Computed values

trirutile LiNbWO6 (100) surface, terminated by 3 O over LiNbW by DFT (r2SCAN) -> mean in-plane tensile surface stress -0.6 N/m